Calculations on one impact of a neutral 4 eV Xe atom on pristine platinum (111) surface (incidence angle 45° from the surface normal, impact parameters 1.17 and 1.94 Å to two top-layer Pt atoms, slab at 0 K) with r2SCAN molecular dynamics (remark: one trajectory, not a mean) yield a kinetic energy of the atoms that stay (at the run's end, after 443 fs) of 0.56 eV, a gain in potential energy (at the run's end, after 443 fs) of 0.73 eV and an energy carried off by the damping that stands for the surrounding solid (at the run's end, after 443 fs) of 0.42 eV. With r2SCAN molecular dynamics, we obtain for one impact of a neutral 50 eV Ar atom on fluorinated monoclinic HfO<sub>2</sub>(-111) at a coverage of 18.3 F nm⁻² (incident along the normal, on a line that passes 1.14 Å from F 1.0 Å above the top and 1.30 Å from Hf 0.5 Å below the top, slab at 0 K) (remark: one trajectory, not a mean) a kinetic energy of the atoms that stay (at the run's end, after 332 fs) of 14.27 eV, a gain in potential energy (at the run's end, after 332 fs) of 20.44 eV and an energy carried off by the damping that stands for the surrounding solid (at the run's end, after 332 fs) of 15.99 eV. With r2SCAN molecular dynamics, we obtain for one impact of a neutral 25 eV Cl atom on p(2×2) asymmetric-dimer model of clean Si(100) (incidence: normal, aim offset: 0.1 Å from the highest Si, impact parameters: 0.10 Å (Si, top) and 1.82 Å (Si, 1.4 Å below top), slab: 0 K) (remark: one trajectory, not a mean) a kinetic energy of the atoms that stay (at the run's end, after 403 fs) of 7.35 eV, a gain in potential energy (at the run's end, after 403 fs) of 10.13 eV and an energy carried off by the damping that stands for the surrounding solid (at the run's end, after 403 fs) of 7.31 eV.